Calculations on CoSSeTi3Zr3 in P-6 with BLYP (remark: doubtful: it includes the strain energy of another functional's geometry) yield a mixing enthalpy with respect to P-62m Zr3Ti3CoSe2 and P-62m Zr3Ti3CoS2 of -0.107 meV atom⁻¹.